Simulation summary

With PBEsol on HSE06 geometries, we obtain for interstitial Hf in monoclinic HfO2 [P21/c] (charge +1, spin 1/2, about C1 symmetry, nucleus: O with 4 Hf at 2.12 to 2.23 Å, 4.66 Å from the atom with the most spin) an isotropic part of the ¹⁷O hyperfine tensor of -4.24 MHz, an anisotropic part b of the ¹⁷O hyperfine interaction (A∥ = a_iso + 2b) of -1.65 MHz, a ¹⁷O NQCC of -0.56 MHz and a Voronoi spin population of the atom of 0.014 electrons.

With r²SCAN on HSE06 geometries, we obtain for Mg on Si's site next to N on O's site in α-quartz SiO2 [P3221] (charge -1, spin 1, about C1 symmetry, nucleus: O with 2 Si at 1.60 to 1.62 Å, 2.69 Å from the atom with the most spin) (remark: in a test radical the isotropic part was over 25% off the all-electron value) an isotropic part of the ¹⁷O hyperfine tensor of -1.86 MHz and an anisotropic part b of the ¹⁷O hyperfine interaction (A∥ = a_iso + 2b) of -3.22 MHz.